Crystal  Symmetry  Theory  Net moment [μB/atom]
Na3Ni2GaO6  C2/m  r2SCAN+U  0.0